Calculated properties

[HSE06-D3(BJ)//r²SCAN+rVV10 with a ωB97M-V cluster correction] β-phase Si₃N₄ (0001) surface functionalized with NH₂ at 6.0 groups/nm² and NH at 6.0 groups/nm², etch step (*N)ZrF3 + HF(g) → *NH + ZrF4(g) (HF breaking the last Zr-N back bond; once the site has reacted with 2 HF; Zr in place of the reacting Si atom; the site also has a dative bond to *NH2), simulation box with 1.50 nm² in-plane area (remark: not checked against measurements): E_rxn (non-interacting products minus non-interacting reactants) = 0.52 eV, reaction energy from separated reactants to adsorbed products = -1.53 eV, E_des of the gaseous product = 2.05 eV